Crystal & Space group & Theory & Result \\
\hline
monoclinic In2Nb3Cl9 & C2/m & r²SCAN & distance between the nearest niobium and chlorine atoms 2.46 angstrom; distance between the nearest indium and chlorine atoms 2.87 angstrom \\
tetragonal Cs2RhBr2Cl4 & I4/mmm & r2SCAN+rVV10 & volume per atom 29.5 Å³/atom \\
orthorhombic Sc2SbO & Pmmn & r²SCAN & volume-normalised absorption cross-section of a small spherical particle in water over 400–700 nm 14 μm²/μm³; volume-normalised absorption cross-section of a small spherical particle in water over 700–1350 nm 8.9 μm²/μm³ \\
orthorhombic Bi2OSF2 & Pmc21 & r2SCAN+rVV10 & calculated smallest same-k valence-to-conduction gap with SOC 2.35 eV \\
monoclinic NpFe2Ge2 & C2/m & r²SCAN & largest on-site spin moment (sphere-integrated) 3.73 μB \\
TlCu3Te3 & R-3 & r2SCAN+rVV10 & imaginary dielectric function ε2 (interband only) at 3 eV 8.6; imaginary dielectric function ε2 (interband only) at 5 eV 9.2 \\
triclinic C14H18Co2N2O14 & P-1 & r2SCAN+U+rVV10 & net spin moment 0.00 μB/atom \\
CoF2 & Pbcn & r2SCAN+U & Bader partial charge averaged over Co sites 1.56 e; Bader partial charge averaged over F sites -0.78 e \\